HSEsol run on Al3GaP3As (space group #6), neutral Al-on-P antisite (Al_P) (next to 3 Al and 1 Ga), simulation box of 32 atoms (remark: doubtful: the moment doesn't fit the electron count, so bands are partly filled on this k-mesh) finished: calculated largest energy gap near the Fermi level = 0.249 eV, calculated E_gap (HOMO-LUMO) = 0.000 eV, total spin magnetic moment of the cell = 1 Bohr magnetons, max. atomic spin moment m_s = 0.115 Bohr magnetons
PBEsol+DMFT run on Mn2FeSn (space group F-43m), neutral Fe vacancy, 32-atom cell finished: highest long-lived on-site d-electron moment in the paramagnetic (PM) phase = 3.040 Bohr magnetons, largest instantaneous d-shell magnetic moment = 3.311 Bohr magnetons
DFT-HSE06 run on bismuth oxyselenide (Bi2O2Se) (space group #139) finished: calculated largest energy gap near the Fermi level = 1.132 eV, calculated E_gap (HOMO-LUMO) = 1.132 eV
PET-MAD-S 1.6 (machine-learned potential) run on BiYLa (space group #139), Zr replacing La (Zr_La), 1 of 10 replaced finished: substitution energy = 1.00 eV
DFT-r2SCAN run on BiSn2Ba5 (space group #140) finished: cell parameter a = 9.206 angstrom, lattice parameter c = 16.55 angstrom
DFT-HSE06 run on Ba3Ti2MnO9 (space group P-3m1), neutral O vacancy (next to 1 Mn and 1 Ti), 30-atom cell finished: calculated largest energy gap near the Fermi level = 2.728 eV, calculated E_gap (HOMO-LUMO) = 2.728 eV, total spin magnetic moment of the cell = 8 Bohr magnetons, max. atomic spin moment m_s = 3.700 Bohr magnetons
r2SCAN+rVV10 run on Mn3Ta2Ge (space group #194), neutral Ge vacancy (V_Ge), simulation box of 36 atoms finished: mean density of states in a window of roughly ±0.4 eV centred on E_F = 0.843 states/eV per atom, near-E_F spin polarization = 3.21 %, total spin magnetic moment of the cell = 27.15 Bohr magnetons, max. atomic spin moment m_s = 2.321 Bohr magnetons
DFT (LDA) run on In3AgP2Te2 (space group #115) finished: elastic stiffness constant C33 = 79.90 GPa, elastic stiffness constant C44 = 26.37 GPa, ν_H = 0.340
AM05 run on (010) In5Hf6Sb surface (space group #65), 6.6 Å thick film finished: workfunction = 3.71 eV
MS1 run on SrScAgSSe2 (space group Cmcm), (110) surface, 3.8 Å film finished: IP = 4.74 eV
DFT (LDA) run on teepleite (Na2H4BO4Cl), Br replacing Cl (Br_Cl), 1 of 4 replaced finished: calculated largest energy gap near the Fermi level = 4.436 eV, calculated E_gap (HOMO-LUMO) = 4.436 eV
r2SCAN+SOC run on WTiC2 (space group Pmm2), Zr substituting for Ti, 1 in 8 finished: substitution energy = 0.33 eV
DFT-r2SCAN run on Zn6La2Ge3 (space group #189), Al replacing Zn (Al_Zn) (7-fold site), 1 of 18 replaced finished: cell parameter a = 7.683 angstrom, lattice parameter c = 4.132 angstrom, doped-site bond distance d_avg, averaged over the 7 nearest neighbours = 2.737 angstrom, volumetric strain based on volume per atom = 0.198 %
HSEsol run on (11-20) Hf3ScC2S2 surface (space group #156), 8.4 Å thick film finished: calculated energy gap = 0.00 eV
DFT-PBEsol run on Sn2Ge4SeTe5 (space group #156), Bi replacing Sn (Bi_Sn) (3-fold site), 1 of 6 replaced finished: cell parameter a = 4.172 angstrom, lattice parameter c = 21.36 angstrom, doped-site bond distance d_avg, averaged over the 3 nearest neighbours = 2.920 angstrom, volumetric strain based on volume per atom = -0.265 %
DFT (LDA) run on thortveitite-type cadmium pyrovanadate finished: ΔE_f = -2.13 eV per atom
DFT-PBEsol run on (010) Ni3Pt2Co surface (space group #8), 6.6 Å thick film (remark: doubtful) finished: near-E_F spin polarization = -60.55 %
DFT-HSE06 run on zirconium tungstate (ZrW2O8) (space group #31) finished: cell parameter a = 5.917 angstrom, lattice parameter b = 7.316 angstrom, lattice parameter c = 9.202 angstrom
DFT-HSE06 run on Nb3WMo2 (space group Cmmm), (100) surface, 4.5 Å film (remark: doubtful: the cells may differ in a second way, such as a distortion that only some of them made, so their differences needn't come from the stated change) finished: workfunction = 4.40 eV
DFT-r2SCAN run on LaNi2SnP (space group P4/nmm), (100) surface, 6.4 Å film finished: average distance from each atom to its closest neighbor = 2.471 angstrom, slab thickness d between the centres of the outermost atoms = 4.567 angstrom, min. internuclear distance = 2.158 angstrom
DFT-HSE06 run on (010) IrBaO5 surface (space group #2), 11.6 Å thick film (remark: doubtful) finished: calculated smallest direct gap = 0.427 eV
DFT-PBEsol run on Zn7Pt4Ca3 (space group #2), Mg replacing Zn (Mg_Zn) (next to 3 Pt and 5 Zn), 1 of 14 replaced finished: substitution energy = -0.12 eV
DFT-PBEsol run on PtNi3 (space group R-3m), (10-10) surface, 5.3 Å film finished: magnetization M = 0.66 μ_B/atom
DFT-HSE06 run on zinc monoxide (ZnO) (space group #160), (11-20)-oriented surface, 9.7 Å thick film finished: IP = 6.87 eV; vs experimental value: ZnO (P63mc): ionisation energy 7.82 eV (photothreshold)